When the etch step (*Si)3SiBr + Cl(g) → Si-Cl-Si, with the radical bridging the two atoms whose bond has parted (Cl• breaking the Si-Si back bond) on Si(111) with one Br on each top Si atom (lateral cell area of 1.15 nm²) is calculated with rev-vdW-DF2//r²SCAN+rVV10 (remark: r2SCAN+rVV10 missed its lab check on barriers; a higher saddle may lie on the way; a lower path may exist; any barrier to the etchant's arrival is left out; semilocal DFT tends to lower or remove radicals' barriers; the saddle covers only a later part of the step; the saddle covers only part of the step), the reverse barrier (from an intermediate) is 0.03 eV. When the gas-phase dissociative ionization e⁻ + FeCpMe(CO)2 → FeCp(CO)2⁺ + CH3 + 2 e⁻ is calculated with PBE0-D3(BJ)//ωB97X-D3(BJ) (remark: not checked against measurements), the thermochemical threshold energy at 0 K is 8.69 eV. We ran BEEF-vdW on rev-vdW-DF2 geometries on an ordered monolayer of the phosphonic acid C10H6F17O3P (R-PO(OH)2 → RPO3H* + H*, R = 1H,1H,2H,2H-perfluorodecyl, H* on a surface anion) on pristine (010) surface of β-Ga2O3 (coverage 1.46 molecules nm⁻², 1 per surface cell) (remark: this kind of calculation missed its lab check; such changes were mostly too negative; protons moved, so the layer isn't quite the equation's product) and found that its change in work function on coating (the step in the vacuum level, with no band bending) is -0.27 eV. We ran DFT-r2SCAN on interstitial H at the Si core of the 30° Shockley partial in SiC (space group F-43m) (Burgers vector 1/6⟨112⟩, line along ⟨110⟩, glide plane (111), core structure: glide set, with its core atoms paired along the line, one defect per 12.3 Å of line) (remark: this method missed its lab check in Si) and found that its binding energy to the dislocation (positive if they attract, Fermi level 0.49 eV above the valence band) is 1.55 eV and its binding energy to the dislocation (positive if they attract, Fermi level 1.72 eV above the valence band) is 0.72 eV. We ran r²SCAN+rVV10 on the reaction W-O + H2S → W-SH + H-O of one molecule with one W-O bond in glassy WO3 (product of attack on a representative 1.93 Å W–O bond, attacked W initially coordinated by 6 O, leaving O by 2 W at 109° to that bond) (remark: a learned potential made the glass; its cells are open ones, with large voids; the attacked bond doesn't fully break) and found that its distance from the attacked W to the leaving O is 2.13 Å, its distance from the attacked W to the molecule's S is 2.40 Å, its distance from the molecule's S to the transferred H is 2.58 Å and its distance from the leaving O to the transferred H is 0.99 Å. We ran DFT (LDA) on polar orthorhombic (Pca21) Hf0.25Zr0.75O2 with Ti on 6.25% of the cation sites (stress-free, one quasi-random Zr23Hf7Ti2O64 cell, uniform polarization reversal with the polar and spacer layers swapping roles) (remark: not checked against measurements) and found that its energy of the reversed state relative to the start, with the dopants left in place is 0.5 meV per formula unit and its spontaneous polarization (half the charge switched along c) is 56.8 μC/cm². When the Ti_Zr-Mg_Zr complex in monoclinic ZrO2 (space group P2_1/c) (charge 0, atom: Mg with 7 O at 2.02 to 2.38 Å, part of the defect) is calculated with PBEsol ΔSCF on r²SCAN geometries (remark: such values missed their lab check, which had only other elements; the frozen core may make Mg's shifts 10 to 20% too large), the core-level Mg 2p binding-energy shift (relative to Mg on Zr's site at charge -2) is 0.61 eV. We ran r²SCAN+rVV10 on the reaction Si-O + HCl → Si-Cl + H-O of one molecule with one Si-O bond in amorphous MgSiO3 (at one 1.62 Å bond picked for a low product, with the attacked Si bonded to 4 O, and the leaving O to 1 Si and 2 Mg at angles of 93° and 145° to the bond) (remark: this method missed its lab check on reaction energies; a learned potential made the glass; other bonds change too; the search is unsure in glasses with a metal; the molecule splits at another bond first) and found that its free energy of reaction (each gas at 1 bar, 25 °C) is 0.78 eV, its free energy of reaction (each gas at 1 bar, 400 °C) is 1.39 eV and its free energy of reaction (each gas at 1 bar, 900 °C) is 2.18 eV. When the band of the skeletal bend at CH bonded to two C and Ir (mixed with the rock of CH3 bonded to Pt; skeletal bend at Pt bonded to four C and three Ir; the higher in wavenumber of 2 such; one mode per cell) at the reacting site after the step Pt(MeCp)Me3 → Pt(MeCp)Me2* + Me* on adsorbate-free Ir(111) (lateral cell size 1.0 nm²) is calculated with DFT-PBEsol (remark: not checked against measurements; other bonds also changed, which the equation doesn't show; the product may have lower forms), the infrared intensity (per cell, field normal to the surface) is 2.4 km/mol. We ran HSE06 on r²SCAN geometries on an O atom (bonded to 4 Zn; 3.07 Å from the defect) at an O vacancy holding one H (charge -1; as H on metal; the missing O was bonded to 2 Ga and 1 Zn; nearest metals Ga at 1.9 Å, Zn at 2.1 Å, Ga at 2.6 Å, Zn at 3.0 Å and Zn at 3.1 Å) in amorphous gallium-zinc oxide (1:1 Ga:Zn) (remark: such values missed their lab check; a learned potential made the glass; metals trap two of the electrons) and found that its quadrupole coupling C_Q of ¹⁷O is -2.51 MHz. We ran RPBE ΔSCF on r²SCAN+rVV10 geometries on an O atom (in C4CoO4; bonded to C; O-C 1.15 Å; one of 6 alike) of reacted Co2(CO)8 (split into 2 × C4CoO4 (on Co and Si)) on bare CoSi2(111) slab whose topmost trilayer is Si–Co–Si (adsorbate coverage of 0.91 per nm²) (remark: not checked against measurements; other products may be lower) and found that its core-level O 1s binding-energy shift (relative to O bonded to C in gaseous Co2(CO)8, a mean over 6 such atoms, after adding the adsorbate-free surface's work function) is -2.24 eV. We ran harmonic transition-state theory on optB88-vdW//rev-vdW-DF2 on the reaction SiH2I2* → SiH2I* + I* on Ni/Si-terminated NiSi(111) precovered with 7.8 Ni per nm² (1.16 nm² cell) (remark: the same calculation in rev-vdW-DF2 missed its lab check on clean surfaces' barriers; the surface itself rearranges; an adsorbate has partly split; an adsorbed state may be short-lived; it may split as it lands; the path may rise further; only an estimate, as no saddle converged; further bonds break past the saddle) and found that its log10 of the forward rate constant in s⁻¹ (200 °C) is 11.8, its log10 of the forward rate constant in s⁻¹ (300 °C) is 11.8 and its log10 of the forward rate constant in s⁻¹ (400 °C) is 11.9.